First-principles data

crystal	space group	case	method	result
La2AlSi	Pmc21	Ge substituting for Si, 1 in 8	DFT (r2SCAN)	lattice constant a 4.164 Å; lattice constant b 6.153 Å; lattice constant c 8.630 Å; mean distance from the doped site to its 2 nearest neighbours 2.625 Å; change in volume per atom 0.183 %
rhombohedral BiAu3Mg4	R-3m	neutral boron interstitial defect, relative to the pure elements, supercell of 32 atoms	DFT (r2SCAN)	formation energy 2.19 eV